First-principles data

Formula & Case & Theory & Average effective coordination number of Bi & Mean bond distance of Bi to its bonded neighbours [Å] & Average effective coordination number of Zr & Mean bond distance of Zr to its bonded neighbours [Å] & Average effective coordination number of O & Mean bond distance of O to its bonded neighbours [Å] \\
\hline
Bi-substituted Pbca ZrO$_2$ (antipolar orthorhombic), Bi/(all cations) = 18.8%, compensating O vacancy site fraction = 4.69% & 0 GPa, Zr$_{26}$Bi$_6$O$_{61}$ quasirandom supercell, single configuration & r2SCAN+rVV10 & 5.4 & 2.282 & 6.5 & 2.144 & 3.2 & 2.155 \\
Bi-doped, O-deficient tetragonal ZrO$_2$ (P42/nmc) with Bi on 6.25% of cation sites and compensating vacancies on 1.56% of O sites & 0 GPa, Zr$_{30}$Bi$_2$O$_{63}$ quasirandom supercell, single configuration & r2SCAN+rVV10 & 5.9 & 2.298 & 6.6 & 2.150 & 3.3 & 2.157 \\